Calculated properties

Within transition-state theory on r2SCAN+rVV10, the reaction HCl(g) → Cl* + H* (dissociative adsorption) at two atoms of one trimer (bare As and bare As) on clean GaAs (111)B substrate with the (2×2) surface structure (1.66 nm² cell) (remark: this method missed its lab check on barriers; a lower path may exist) is found to have a log10 r (r in s⁻¹ per free site), from the gas phase at 1 Torr and 400 °C of -4.8, a log10 r (r in s⁻¹ per free site), from the gas phase at 1 Torr and 550 °C of -3.2, a log10 r (r in s⁻¹ per free site), from the gas phase at 1 Torr and 700 °C of -2.2, a log10[k(400 °C)/s⁻¹], starting from the adsorbed state of 2.2, a log10[k(550 °C)/s⁻¹], starting from the adsorbed state of 4.1 and a log10[k(700 °C)/s⁻¹], starting from the adsorbed state of 5.4.

Within transition-state theory on HSE06-D3(BJ)//r2SCAN+rVV10 with a CCSD(T) cluster correction, the etch step (*O)3SiCl + Cl2(g) → (*O)2SiCl2 + *OCl (Cl2 breaking the Si-O back bond) on α-cristobalite SiO2(101) with a surface Cl concentration of 4.9 × 10¹⁴ atoms/cm² (1.63 nm² cell) (remark: r2SCAN+rVV10 missed its lab check on barriers; a lower path may exist) is found to have a log₁₀ of the barrier-crossing rate (s⁻¹ per free site) from the gas phase at 25 °C and 1 Torr of -56.1, a log₁₀ of the barrier-crossing rate (s⁻¹ per free site) from the gas phase at 250 °C and 1 Torr of -31.3, a log₁₀ of the barrier-crossing rate (s⁻¹ per free site) from the gas phase at 600 °C and 1 Torr of -17.9, a log base 10 of the per-second reaction rate constant of the adsorbed species at 25 °C of -50.4, a log base 10 of the per-second reaction rate constant of the adsorbed species at 250 °C of -24.0 and a log base 10 of the per-second reaction rate constant of the adsorbed species at 600 °C of -9.9.

Within transition-state theory on r2SCAN+rVV10, the etch step (*C)2(*CH)CH + HF(g) → (*C)2(*CH)CF + H2(g) (HF replacing H) on diamond(100)-(2×1) with each dimer atom capped by one H (1.01 nm² cell) (remark: this method missed its lab check on barriers) is found to have a log₁₀ of the barrier-crossing rate (s⁻¹ per free site) from the gas phase at 25 °C and 1 Torr of -56.3, a log₁₀ of the barrier-crossing rate (s⁻¹ per free site) from the gas phase at 250 °C and 1 Torr of -30.5, a log₁₀ of the barrier-crossing rate (s⁻¹ per free site) from the gas phase at 600 °C and 1 Torr of -16.5, a log base 10 of the per-second reaction rate constant of the adsorbed species at 25 °C of -50.7 and a log base 10 of the per-second reaction rate constant of the adsorbed species at 250 °C of -23.9.

Within transition-state theory on HSE06-D3(BJ)//r2SCAN+rVV10, the etch step (*Si)Si(OH)3 + H2O(g) → *SiH + Si(OH)4(g) (H2O breaking the last Si-Si back bond; once the site has reacted with 2 H2O) on (2×1) Si0.5Ge0.5(100) with one hydrogen atom chemisorbed on each atom of the surface dimers (at the Si that starts bonded to O at 1.63, O at 1.64, O at 1.64 and Si at 2.35 Å, whose 2.35 Å bond breaks, 1.22 nm² cell) (remark: r2SCAN+rVV10 missed its lab check on barriers; one random arrangement of the alloy) is found to have a log₁₀ of the barrier-crossing rate (s⁻¹ per free site) from the gas phase at 25 °C and 1 Torr of -14.7, a log₁₀ of the barrier-crossing rate (s⁻¹ per free site) from the gas phase at 250 °C and 1 Torr of -7.6, a log₁₀ of the barrier-crossing rate (s⁻¹ per free site) from the gas phase at 600 °C and 1 Torr of -3.7, a log base 10 of the per-second reaction rate constant of the adsorbed species at 25 °C of -10.2, a log base 10 of the per-second reaction rate constant of the adsorbed species at 250 °C of -0.8 and a log base 10 of the per-second reaction rate constant of the adsorbed species at 600 °C of 4.3.

The etch step (*N)3SiF + H(g) → (*N)2SiHF + *N• (H• breaking the Si-N back bond, from the Si side) on Si3N4 (amorphous, surface F: 4.3 nm⁻², surface NH: 4.3 nm⁻²) (at a site with one Si that starts bonded to F at 1.58, N at 1.73, N at 1.77 and N at 1.80 Å, whose 1.80 Å bond breaks, 1.16 nm² cell) was studied in transition-state theory on rev-vdW-DF2//r2SCAN+rVV10 (remark: r2SCAN+rVV10 missed its lab check on barriers; a lower path may exist; its edge-sharing tetrahedra may be unusually reactive; one patch of a glass that a learned potential made; one site of one small amorphous model; semilocal DFT tends to lower or remove radicals' barriers; the surface is metastable, as it has a lower form), where its log₁₀ of the barrier-crossing rate (s⁻¹ per free site) from the gas phase at 25 °C and 1 Torr equals 0.7, its log₁₀ of the barrier-crossing rate (s⁻¹ per free site) from the gas phase at 250 °C and 1 Torr equals 2.5, its log₁₀ of the barrier-crossing rate (s⁻¹ per free site) from the gas phase at 600 °C and 1 Torr equals 3.4, its log base 10 of the per-second reaction rate constant of the adsorbed species at 25 °C equals 5.1 and its log base 10 of the per-second reaction rate constant of the adsorbed species at 250 °C equals 8.5.

The etch step *AlF2 + HCl(g) → *AlF2-Cl + H (on 1 O) (HCl splitting its H-Cl bond) on fluorinated α-Al2O3(0001), with 5.1 terminal F and 5.1 bridging F per nm² (1.37 nm² cell) was studied in transition-state theory on rev-vdW-DF2//r2SCAN+rVV10 (remark: not checked against measurements), where its log₁₀ of the barrier-crossing rate (s⁻¹ per free site) from the gas phase at 25 °C and 1 Torr equals -2.2, its log₁₀ of the barrier-crossing rate (s⁻¹ per free site) from the gas phase at 250 °C and 1 Torr equals -0.2, its log₁₀ of the barrier-crossing rate (s⁻¹ per free site) from the gas phase at 600 °C and 1 Torr equals 1.0, its log base 10 of the per-second reaction rate constant of the adsorbed species at 25 °C equals 2.3, its log base 10 of the per-second reaction rate constant of the adsorbed species at 250 °C equals 6.7 and its log base 10 of the per-second reaction rate constant of the adsorbed species at 600 °C equals 9.1.

Within transition-state theory on ωB97M-V//r2SCAN+rVV10, the etch step (*Ge)3Ge(CH3) + HCl(g) → (*Ge)2GeCl(CH3) + *GeH (HCl breaking the Ge-Ge back bond) on Ge(111) with a full layer of H, one on each top Ge atom (1.25 nm² cell) (remark: r2SCAN+rVV10 missed its lab check on barriers; a lower path may exist) is found to have a log10 r (r in s⁻¹ per free site) from the gas phase at 1 Torr, 25 °C of -27.9, a log10 r (r in s⁻¹ per free site) from the gas phase at 1 Torr, 250 °C of -14.8, a log10 r (r in s⁻¹ per free site) from the gas phase at 1 Torr, 600 °C of -7.6 and a log10 of the kinetic constant in s⁻¹ for the adsorbed molecule passing over the barrier at 25 °C of -20.9.

The reaction SnH4(g) + H* → SnH3* + H2(g) (exchange with a surface group; the molecule's Sn atom gives one of its own H atoms to the leaving group, and takes the surface's) at a surface Si atom on H-covered Si(111) (1.15 nm² cell) was studied in transition-state theory on HSE06-D3(BJ)//r2SCAN+rVV10 with a CCSD(T) cluster correction (remark: not checked against measurements), where its log10 of the barrier-crossing rate in s⁻¹ per vacant site from the gas phase at 400 °C and 1 Torr equals -9.6, its log10 of the barrier-crossing rate in s⁻¹ per vacant site from the gas phase at 600 °C and 1 Torr equals -6.2, its log10 of the barrier-crossing rate in s⁻¹ per vacant site from the gas phase at 800 °C and 1 Torr equals -4.0, its log10 of the barrier-crossing rate in s⁻¹ per vacant site from the gas phase at 1000 °C and 1 Torr equals -2.4 and its base-10 log of the elementary-step rate constant, in s⁻¹, from the adsorbed initial state at 400 °C equals -2.3.

Within transition-state theory on ωB97M-V//r2SCAN+rVV10, the reaction O-Zr(NMe2)3* + H2O → O-Zr(NMe2)2(OH)* + HNMe2 (co-reactant's ligand exchange; following O-H* + Zr(NMe2)4 → O-Zr(NMe2)3* + HNMe2; the grafted Zr is bonded to two O of the surface) on hydroxylated (-111) surface of monoclinic HfO2, bearing 2.3 terminal and 2.3 bridging OH groups per square nanometre (1.31 nm² cell) (remark: r2SCAN+rVV10 missed its lab check on barriers; the barrier may be largely the molecule's release from another site) is found to have a log10 r (r in s⁻¹ per free site), from the gas phase at 1 Torr and 300 °C of 0.3, a log10 r (r in s⁻¹ per free site), from the gas phase at 1 Torr and 400 °C of 0.5, a log10[k(100 °C)/s⁻¹], starting from the adsorbed state of -6.2, a log10[k(200 °C)/s⁻¹], starting from the adsorbed state of -2.2, a log10[k(300 °C)/s⁻¹], starting from the adsorbed state of 0.4 and a log10[k(400 °C)/s⁻¹], starting from the adsorbed state of 2.3.

Within transition-state theory on rev-vdW-DF2//r2SCAN+rVV10, the ligand transfer F* + AlCl(CH3)2 → CH3* + AlFCl(CH3), which hands CH3 to the added Zr atom (originally bonded to 6 F) on β-ZrF4(100) with one added ZrF4 unit (1.54 nm² cell) (remark: r2SCAN+rVV10 missed its lab check on barriers; a higher saddle may lie on the way; a lower path may exist; a surface atom is also pulled from its site; the products lie above the transition state) is found to have a log10 r (r in s⁻¹ per free site) from the gas phase at 1 Torr, 250 °C of -0.4, a log10 r (r in s⁻¹ per free site) from the gas phase at 1 Torr, 350 °C of -0.7, a log10 of the kinetic constant in s⁻¹ for the adsorbed molecule passing over the barrier at 150 °C of -1.8, a log10 of the kinetic constant in s⁻¹ for the adsorbed molecule passing over the barrier at 250 °C of 0.7 and a log10 of the kinetic constant in s⁻¹ for the adsorbed molecule passing over the barrier at 350 °C of 2.3.

Within transition-state theory on r2SCAN+rVV10, the reaction O-AlMe(OiPr)* + H2O → O-Al(OH)(OiPr)* + CH4 (co-reactant's ligand exchange; following O-H* + AlMe2(OiPr) → O-AlMe(OiPr)* + CH4; the grafted Al is bonded to two O of the surface) on hydroxylated monoclinic ZrO2(-111), with 4.5 bridging OH per nm² (1.33 nm² cell) (remark: this method missed its lab check on barriers; a higher saddle may lie on the way; the barrier may be largely the molecule's release from another site) is found to have a log10 of the barrier-crossing rate in s⁻¹ per vacant site from the gas phase at 300 °C and 1 Torr of 1.2, a log10 of the barrier-crossing rate in s⁻¹ per vacant site from the gas phase at 400 °C and 1 Torr of 1.3, a base-10 log of the elementary-step rate constant, in s⁻¹, from the adsorbed initial state at 100 °C of -3.6, a base-10 log of the elementary-step rate constant, in s⁻¹, from the adsorbed initial state at 200 °C of -0.2, a base-10 log of the elementary-step rate constant, in s⁻¹, from the adsorbed initial state at 300 °C of 2.0 and a base-10 log of the elementary-step rate constant, in s⁻¹, from the adsorbed initial state at 400 °C of 3.6.

The reaction O-H* + Si2Cl6 → O-Si(SiCl3)Cl2* + HCl (first ligand exchange; SiCl3 = trichlorosilyl) on 4H-SiC(0001), with one OH on each top Si atom (0.98 nm² cell) was studied in transition-state theory on HSE06-D3(BJ)//r2SCAN+rVV10 with a ωB97M-V cluster correction (remark: r2SCAN+rVV10 missed its lab check on barriers; on the hexagonally stacked one of this polytype's two terraces), where its log10 of the barrier-crossing rate in s⁻¹ per vacant site from the gas phase at 100 °C and 1 Torr equals -16.8, its log10 of the barrier-crossing rate in s⁻¹ per vacant site from the gas phase at 200 °C and 1 Torr equals -13.4, its log10 of the barrier-crossing rate in s⁻¹ per vacant site from the gas phase at 300 °C and 1 Torr equals -11.2, its log10 of the barrier-crossing rate in s⁻¹ per vacant site from the gas phase at 400 °C and 1 Torr equals -9.6, its base-10 log of the elementary-step rate constant, in s⁻¹, from the adsorbed initial state at 100 °C equals -11.9 and its base-10 log of the elementary-step rate constant, in s⁻¹, from the adsorbed initial state at 200 °C equals -7.0.

Within transition-state theory on ωB97M-V//r2SCAN+rVV10, the ligand transfer Cl* + Hacac → acac* + HCl, which hands acac to a top La atom (originally bonded to 8 Cl) on LaCl3 (10-10) (1.96 nm² cell) (remark: r2SCAN+rVV10 missed its lab check on barriers; a lower path may exist; the products lie above the transition state) is found to have a log10 r (r in s⁻¹ per free site) from the gas phase at 1 Torr, 350 °C of 4.4, a log10 of the kinetic constant in s⁻¹ for the adsorbed molecule passing over the barrier at 150 °C of 2.9, a log10 of the kinetic constant in s⁻¹ for the adsorbed molecule passing over the barrier at 250 °C of 4.9 and a log10 of the kinetic constant in s⁻¹ for the adsorbed molecule passing over the barrier at 350 °C of 6.3.

Within transition-state theory on rev-vdW-DF2//r2SCAN+rVV10, the reaction H2S(g) → SH* + H* (dissociative adsorption; SH goes to the In atom and H to the Sb atom) at two bonded surface atoms (bare In and bare Sb) on clean InSb (110) (1.80 nm² cell) (remark: r2SCAN+rVV10 missed its lab check on barriers) is found to have a log10 r (r in s⁻¹ per free site), from the gas phase at 1 Torr and 300 °C of -0.4, a log10 r (r in s⁻¹ per free site), from the gas phase at 1 Torr and 400 °C of 0.1, a log10 r (r in s⁻¹ per free site), from the gas phase at 1 Torr and 500 °C of 0.5, a log10[k(300 °C)/s⁻¹], starting from the adsorbed state of 5.0, a log10[k(400 °C)/s⁻¹], starting from the adsorbed state of 6.2 and a log10[k(500 °C)/s⁻¹], starting from the adsorbed state of 7.1.

The reaction GeH4(g) → GeH3* + H* (dissociative adsorption; GeH3 goes to the Al atom and H to the N atom) at two top atoms that face each other across a trough (bare Al and bare N) on clean AlN(10-10) (1.23 nm² cell) was studied in transition-state theory on rev-vdW-DF2//r2SCAN+rVV10 (remark: r2SCAN+rVV10 missed its lab check on barriers), where its log10 r (r in s⁻¹ per free site), from the gas phase at 1 Torr and 1100 °C equals 4.0, its log10 r (r in s⁻¹ per free site), from the gas phase at 1 Torr and 1350 °C equals 4.0, its log10 r (r in s⁻¹ per free site), from the gas phase at 1 Torr and 1600 °C equals 4.0, its log10[k(1100 °C)/s⁻¹], starting from the adsorbed state equals 11.6 and its log10[k(1350 °C)/s⁻¹], starting from the adsorbed state equals 11.8.

The reaction O-H* + InCp → O-In* + CpH (first ligand exchange) on OH-covered wurtzite ZnO(0001) with 5.6 bridging OH groups per nm² (1.08 nm² cell) was studied in transition-state theory on r2SCAN+rVV10 (remark: this method missed its lab check on barriers; the polar slab has an unscreened field; the products lie above the transition state), where its log10 r (r in s⁻¹ per free site), from the gas phase at 1 Torr and 400 °C equals 3.1, its log10[k(100 °C)/s⁻¹], starting from the adsorbed state equals -2.7, its log10[k(200 °C)/s⁻¹], starting from the adsorbed state equals 0.6, its log10[k(300 °C)/s⁻¹], starting from the adsorbed state equals 2.7 and its log10[k(400 °C)/s⁻¹], starting from the adsorbed state equals 4.1.